formula	symmetry	case	method	remark	formation energy [eV]
Ga4AlN4P	Imm2	neutral P vacancy, 50-atom cell, from the pure elements	MS-PBEl	doubtful: it includes the strain energy of another functional's geometry	-0.66
RbNaPtF6	P312	neutral H interstitial, 27-atom cell, from the pure elements	MS-B86bl	doubtful: it includes the strain energy of another functional's geometry	0.60
filled skutterudite LaPt4Ge12	-	neutral Ge_Pt center, 34-atom cell, chemical potentials of the pure elements	r2SCAN meta-GGA	-	1.68
Ba8SrPt4	P-1	neutral C interstitial, 26-atom cell, from the pure elements	HSE06 hybrid DFT	doubtful: it includes the strain energy of another functional's geometry	2.50
TaPdCu4	F-43m	neutral V_Cu center, 24-atom cell, chemical potentials of the pure elements	HSE06 hybrid DFT	doubtful: it includes the strain energy of another functional's geometry	0.67
ZnMnSiO5	P-1	neutral Si vacancy, 32-atom cell, from the pure elements	r2SCAN+rVV10	not the ground state; doubtful	13.43
Fe3Sn7	Im-3m	neutral V_Fe center, 40-atom simulation cell, Sn-rich chemical potentials	r2SCAN+SOC	-	0.55
La4Cu4O4SSe3	P4mm	neutral V_O center, 32-atom cell, chemical potentials of the pure elements	MACE-MPA-0 (machine-learned potential)	-	5.43
Ba2IrPtGe	P4/nmm	neutral V_Ir center, 30-atom cell, chemical potentials of the pure elements	rev-vdW-DF2	doubtful: it includes the strain energy of another functional's geometry	0.85
Cu2GeSTe2	Cm	neutral V_Ge center, 30-atom cell, chemical potentials of the pure elements	PET-OMat-S (machine-learned potential)	-	0.96
ScRu3Sn2	P-3m1	neutral Sc_Sn center (site 1 of 3), 36-atom cell, chemical potentials of the pure elements	r2SCAN meta-GGA	-	0.04
Hg2SiTe4	I-42m	neutral Hg vacancy, 35-atom cell, from the pure elements	r2SCAN meta-GGA	doubtful	1.65
TaPt2SSe5	P3m1	neutral V_Se center (site 5 of 5), 36-atom cell, chemical potentials of the pure elements	mBEEF	doubtful: it includes the strain energy of another functional's geometry	1.64
Pt4Ag5	I4/mmm	neutral Pt-on-Ag antisite (next to 6 Ag and 6 Pt), 27-atom cell, Ag-rich	r2SCAN-L	doubtful: it includes the strain energy of another functional's geometry	0.08
Hf2GaC	R3m	neutral Ga_C center, 28-atom cell, chemical potentials of the pure elements	r2SCAN meta-GGA	-	4.64
BaCa3Al8	P3m1	neutral Ca vacancy (next to 12 Al and 4 Ca), 36-atom cell, from the pure elements	PET-OMat-S (machine-learned potential)	-	1.99
ZnPVO5	C2/c	neutral Vac_P center, 32-atom cell, chemical potentials of the pure elements	HSE06 hybrid DFT	-	7.11
Mg2Sc2Cu	I4/mmm	neutral V_Mg center, 25-atom cell, chemical potentials of the pure elements	SCAN+rVV10	doubtful: it includes the strain energy of another functional's geometry	1.40
IrRh2Al8	P1	neutral N_i center, 33-atom cell, chemical potentials of the pure elements	HSE06 hybrid DFT	doubtful: it includes the strain energy of another functional's geometry	-0.03
KH2N	P2_12_12	neutral V_H center, 32-atom cell, chemical potentials of the pure elements	r2SCAN meta-GGA	-	2.27
SnGeSi4	P-3m1	neutral Ge interstitial, 36-atom cell, from the pure elements	rev-vdW-DF2	doubtful: it includes the strain energy of another functional's geometry	3.01
In3GaAl3As7	Imm2	neutral As vacancy (site 3 of 7), 28-atom cell, from the pure elements	HSE06 hybrid DFT	doubtful: it includes the strain energy of another functional's geometry	3.30
SiO2	Cmc21	neutral O vacancy (site 1 of 5), 24-atom cell, O-rich	DFT-LDA	doubtful: it includes the strain energy of another functional's geometry	5.25
SnHf2MoS8	C2/m	neutral Sn_Hf center, 24-atom cell, chemical potentials of the pure elements	r2SCAN-L	doubtful: it includes the strain energy of another functional's geometry	3.89